{"formula": "ThCoC2", "sg": "Amm2", "xc": "r²SCAN", "plasma frequency [eV]": 3.01, "rms Fermi velocity ⟨v_F²⟩^(1/2) [×10⁵ m/s]": 3.08, "ρ0 × λ [×10⁻¹⁶ Ω m²]": 17.5, "minimum unscreened plasma frequency [eV]": 2.58, "maximum plasma frequency [eV]": 3.42, "ρλ product along the best axis [×10⁻¹⁶ Ω m²]": 13.0}
{"formula": "CeRuSi", "sg": "P4/nmm, tetragonal", "xc": "r²SCAN", "plasma frequency [eV]": 2.88, "rms Fermi velocity ⟨v_F²⟩^(1/2) [×10⁵ m/s]": 2.55, "ρ0 × λ [×10⁻¹⁶ Ω m²]": 16.6, "minimum unscreened plasma frequency [eV]": 2.83, "maximum plasma frequency [eV]": 2.97, "ρλ product along the best axis [×10⁻¹⁶ Ω m²]": 16.3}
{"formula": "Ca2Rh2Zn3Ga", "sg": "Cm, monoclinic", "xc": "r²SCAN", "plasma frequency [eV]": 3.65, "rms Fermi velocity ⟨v_F²⟩^(1/2) [×10⁵ m/s]": 5.33, "ρ0 × λ [×10⁻¹⁶ Ω m²]": 21.0, "minimum unscreened plasma frequency [eV]": 2.72, "maximum plasma frequency [eV]": 4.22, "ρλ product along the best axis [×10⁻¹⁶ Ω m²]": 16.7}
{"formula": "Zr2Ru3Al", "sg": "P4/mmm, tetragonal", "xc": "r²SCAN", "plasma frequency [eV]": 4.99, "rms Fermi velocity ⟨v_F²⟩^(1/2) [×10⁵ m/s]": 7.27, "ρ0 × λ [×10⁻¹⁶ Ω m²]": 14.9, "minimum unscreened plasma frequency [eV]": 4.70, "maximum plasma frequency [eV]": 5.14, "ρλ product along the best axis [×10⁻¹⁶ Ω m²]": 14.4}
{"formula": "Sc5Rh6Ga", "sg": "Immm, orthorhombic", "xc": "r²SCAN", "plasma frequency [eV]": 3.22, "rms Fermi velocity ⟨v_F²⟩^(1/2) [×10⁵ m/s]": 5.29, "ρ0 × λ [×10⁻¹⁶ Ω m²]": 26.7, "minimum unscreened plasma frequency [eV]": 3.00, "maximum plasma frequency [eV]": 3.50, "ρλ product along the best axis [×10⁻¹⁶ Ω m²]": 22.8}
{"formula": "TaZnGa2", "sg": "P4/mmm, tetragonal", "xc": "r²SCAN", "plasma frequency [eV]": 6.87, "rms Fermi velocity ⟨v_F²⟩^(1/2) [×10⁵ m/s]": 7.93, "ρ0 × λ [×10⁻¹⁶ Ω m²]": 8.98, "minimum unscreened plasma frequency [eV]": 6.81, "maximum plasma frequency [eV]": 6.98, "ρλ product along the best axis [×10⁻¹⁶ Ω m²]": 8.91}
{"formula": "Gd4BC2Br3", "sg": "P21/m", "xc": "r²SCAN", "plasma frequency [eV]": 1.85, "rms Fermi velocity ⟨v_F²⟩^(1/2) [×10⁵ m/s]": 3.90, "ρ0 × λ [×10⁻¹⁶ Ω m²]": 59.2, "minimum unscreened plasma frequency [eV]": 0.44, "maximum plasma frequency [eV]": 2.52, "ρλ product along the best axis [×10⁻¹⁶ Ω m²]": 31.1}
{"formula": "PdCu2Zn5", "sg": "I4/mmm, tetragonal", "xc": "r²SCAN", "plasma frequency [eV]": 8.04, "rms Fermi velocity ⟨v_F²⟩^(1/2) [×10⁵ m/s]": 11.3, "ρ0 × λ [×10⁻¹⁶ Ω m²]": 8.88, "minimum unscreened plasma frequency [eV]": 7.33, "maximum plasma frequency [eV]": 8.37, "ρλ product along the best axis [×10⁻¹⁶ Ω m²]": 8.40}